{"compound": "MgO", "system": "titanium dopant on a magnesium site adjacent to the magnesium vacancy, charge +1, spin 1/2, about Cs symmetry, nucleus: Ti with 6 O at 1.87 to 2.11 Å, part of the defect, 4.57 Å from the atom with the most spin", "method": "PBEsol on HSE06 geometries", "remark": "HSE06, which gave the structure, may spread the hole too far", "net spin on the atom (in its Voronoi cell) [electrons]": -0.001}
{"compound": "V_Ga near the interface of SiO₂ on the polar faces of Al₀.₂₅Ga₀.₇₅N", "system": "3.9 Å into the Al0.25Ga0.75N from interface 2, the N face, (000-1), of Al0.25Ga0.75N against SiO2, at a site bonded to 4 N", "method": "HISS", "remark": "one site in one model; a metastable level in HSE06; the defect moves or rebonds away from this site; a broken-symmetry spin state; the same calculation in HSE06 missed its lab check", "transition level above valence band of Al0.25Ga0.75N (+2/+1) [eV]": 1.81}
{"compound": "diamond (C)", "system": "substitutional nitrogen atom adjacent to a hydrogen interstitial defect, charge +1, C3v symmetry, atom: the defect's H, with 1 N and 1 C as neighbours", "method": "r2SCAN", "bond angle N-H-C [degrees]": 180}
{"compound": "H transfer to the surface (SiHCl₃* → SiCl₃* + H*) on the Si-terminated Mo₃Si(110) slab with a preadsorbed C layer of 8.9 atoms nm⁻²", "system": "1.35 nm² cell", "method": "optB88-vdW//rev-vdW-DF2", "remark": "the same calculation in rev-vdW-DF2 missed its lab check on clean surfaces' barriers; the surface itself rearranges; may include a further rebuilding of the surface; it binds differently on the clean surface; the clean surface's value is doubtful", "energy of the transition state less that on the clean surface, both relative to the gas [eV]": 0.58}
{"compound": "amorphous InGaZnO_x (In/Ga/Zn molar ratio 1/4/1)", "system": "Ga atom (bonded to 4 O at 1.81 to 1.89 Å) (the 3rd highest in coupling of 4 such), defect-free, quenched sample 3", "method": "HSE06 on r2SCAN geometries", "remark": "such values missed their lab check; a learned potential made the glass", "quadrupole coupling C_Q of ⁷¹Ga [MHz]": 14.0}
{"compound": "second activated complex formed as HF acts with H₃O⁺ to break the Ti–O bond of Ti(OH)₂F-OTi(OH)₃ (a cluster mimicking TiO₂) in aqueous solution", "system": "3 further explicit waters, etchant at 1 mol/L, its parts already together, a path on which the metal first binds the new group; at this point: Ti-O breaks", "method": "ωB97M-V/SMD//B3LYP-D4", "Ti-O Wiberg bond order (bond to the leaving group)": 0.04, "intrinsic atomic orbital charge on the central Ti [e]": 1.48, "intrinsic atomic orbital charge on the leaving O [e]": -0.64}
{"compound": "Si₂H₆* → 2 SiH₃* on Br-precovered Mo(110) (3.6 Br/nm²)", "system": "1.12 nm² cell", "method": "r2SCAN+rVV10//rev-vdW-DF2", "remark": "the same calculation in rev-vdW-DF2 missed its lab check on clean surfaces' barriers; the barrier may be far too high, as the path may not begin at the reactant's lowest pose; only an estimate, as no saddle converged", "energy of the transition state relative to the gas-phase reactant [eV]": -3.87}
{"compound": "short-circuited TaN(111)/Hf₀.₅Zr₀.₅O₂(001)/TaN(111) capacitor with a polar Pca2_1 film and Ta-terminated electrodes", "system": "8 cation planes thick, ordered alloy, rock-salt TaN strained to fit the film, abrupt single-domain model, polarization counted from cubic fluorite, with 1/2 N added for each outermost cation at its top interface, polarized away from the top interface", "method": "PBEsol with a finer k-mesh on r2SCAN+rVV10 geometries", "remark": "not checked against measurements; an electrode reconstructed; an electrode reconstructed in the reference capacitor; includes any change in the interface's reconstruction", "energy change from the stoichiometric interface (relative to N2 at 0 K, uncorrected) [eV per N added]": -3.92}
{"compound": "splitting of surface-bound HF into adsorbed fluorine and hydrogen atoms on Al/Ru-terminated RuAl(110)", "method": "r2SCAN+rVV10//rev-vdW-DF2", "remark": "the same calculation in rev-vdW-DF2 missed its lab check; the slab's lower magnetic state isn't used", "activation barrier from the adsorbed reactant [eV]": 0.23, "energy of the transition state relative to the gas-phase reactant [eV]": -0.11}
{"compound": "reaction Ni(dmap)2* → Ni(dmap)* + dmap* on Al/Ni-terminated NiAl(110) precovered with 1.2 dmap per nm²", "system": "1.64 nm² cell, dmap: 1-dimethylamino-2-propoxide", "method": "optB88-vdW//rev-vdW-DF2", "remark": "the same calculation in rev-vdW-DF2 missed its lab check on clean surfaces' barriers; the layer has a lower arrangement that the search missed; the search may have missed a lower arrangement of the layer; DFT didn't follow the whole path", "activation barrier from the adsorbed reactant [eV]": 0.20}
{"compound": "interstitial O near the interface of amorphous Al2O3 on amorphous In3GaZn2O8", "system": "3.6 Å into the amorphous Al2O3 from interface 1, bonded to 1 Al + 1 In + 1 O at charge +1, bonded to 3 Al at charge -2", "method": "HSE06", "remark": "one site in one model; the glass itself may hold the carrier; its depth differs with its charge; this method missed its lab check; includes rebonding", "vertical level above valence band of amorphous In3GaZn2O8 (charge +1 to 0) [eV]": 2.59, "relaxation energy after the vertical transition (charge +1 to 0) [eV]": 1.77, "mass-weighted displacement ΔQ between the charge states (+1/0) [amu^½ Å]": 9.5}
{"compound": "W", "space_group": "Im-3m", "system": "ordered alloy with Au on 1 of 16 W sites, neutral W15Au cell of symmetry Pm-3m, in tension along [100], other stresses relaxed", "method": "r2SCAN", "true tensile stress (at 1% tensile strain) [GPa]": 3.44, "true tensile stress (at 2.5% tensile strain) [GPa]": 8.09, "true tensile stress (at 5% tensile strain) [GPa]": 14.5, "true tensile stress (at 7.5% tensile strain) [GPa]": 19.1, "true tensile stress (at 10% tensile strain) [GPa]": 21.4, "true tensile stress (at 12.5% tensile strain) [GPa]": 22.1}